DFT results

Calculations on ordered Cs0.125K0.875 (Fm-3m, #225) with DFT-r2SCAN yield a formation energy per atom of 0.01 eV/atom. With r2SCAN+rVV10, we obtain for Ba2NbO4 (I4/mmm) an average volume per atom of 15.9 Å^3/atom. With r2SCAN+rVV10, we obtain for zinc(II) sulfide (Pa-3, #205) a bulk elastic modulus of 78 GPa. Measurements on ZnS (cubic, F-43m) find a bulk modulus of 77.1 GPa. With HSE06 (on a learned potential's structures, which DFT didn't relax again where its forces were small, with any size correction from that potential's own relaxations, and in HSE06's lattice), we obtain for ZnCo2F6 (P42/mnm) (ion: F, by: vacancy, directions: 3) a F vacancy migration barrier for 3D diffusion (HSE06) of 0.64 eV. With r2SCAN+U, we obtain for AgMnTeO6 (C2) a calculated electronic band gap of 0.45 eV. With r2SCAN+U, we obtain for TlNi2GeO7As (R-3, #148) a magnetic moment per atom of 0.00 μ_B/atom. Calculations on ThY6CaC10 (Pm, #6) with DFT-r2SCAN yield a shear modulus μ of 52 GPa and a Young's modulus (Y) of 132 GPa. With DFT-r2SCAN, we obtain for AlLiN (P-3m1, #164) a crystallographic density Dx of 2.58 g/cm^3, an energy above the convex hull of competing phases of 203 meV per atom and a cohesion energy of 4.20 eV/atom.